DFT results

## Al3 Pd2 Sc3 Si1 (space group P31m), substitutional silver on the palladium site, 1 in 12
MACE-MPA-0 (machine-learned potential) results
substitution energy: 1.4 eV

## Pb3 S3 Sn2 Te2 (space group Cm)
HLE16 results
calculated widest gap near the Fermi level: 1.325 eV
calculated gap between filled and empty levels: 1.325 eV